DFT results

According to r²SCAN, substitutional copper in Ta (P4_2/mnm) (most favorable crystallographically distinct site) (remark: not checked against measurements) has a solution energy of Cu relative to bulk Cu of 0.28 eV.
According to r²SCAN, one Ru atom inserted into an a-C:H network containing 36% hydrogen (q = -1, EF = Eg/2 above the VBM, average of the lowest-energy sites of all cells) (remark: not checked against measurements; the glass is a bond-switching model; the glass settled further in some cells) has a solution energy referenced to bulk Ru of 3.41 eV and an E_sol (ref. free Ru atom) of -2.87 eV.
According to r2SCAN+rVV10 on r2SCAN geometries, Sc interstitial in a-SiO2 (q = +1, EF = Eg/2 above the VBM, average of the lowest-energy sites of all cells) (remark: not checked against measurements; a learned potential made the glass) has a solution energy referenced to bulk Sc of -1.03 eV and an E_sol (ref. free Sc atom) of -5.23 eV.
At the r2SCAN on r2SCAN+rVV10 geometries level, one CO molecule in silicon (amorphous, hydrogenated, 10 at.% H, cell formula H12Si108) (most favorable site in one cell, center to nearest glass atom 2.63 Å before insertion, shortest contact after insertion 2.65 Å for O–H) (remark: not checked against measurements; a learned potential made the glass; for the intact gas, which may also react with the glass) shows an E_sol (vs. free gas, < 0 if bound) of -0.07 eV.